Computed values

Calculations on WTiSe3Te (P3m1) (-1.5% biaxial strain in the (0001) plane) with rev-vdW-DF2 yield a density of states within about 0.4 eV of the Fermi level of 0.431 states/eV per atom, an energy relative to the unstrained cell of 5.130 meV/atom and a mean in-plane stress, positive in tension of -2.315 GPa.